At the optB88-vdW//rev-vdW-DF2 level, cyclo[C(CH2CH3)CH2CH2CHCH] adsorbed on Mo(110) (remark: the same calculation in rev-vdW-DF2 missed its lab check) shows an energy of formation from CH4(g) and H2(g) of 4.49 eV.